First-principles data

According to r2SCAN+U, CsLi3Ni10O18Te2 [#12] (remark: the magnetic order is undecided) has a largest atom-resolved magnetic moment of 1.67 μ_B, a μ0M of 0.12 T and an energy of the lowest non-ferromagnetic order relative to the ferromagnetic state of -50 meV per magnetic atom.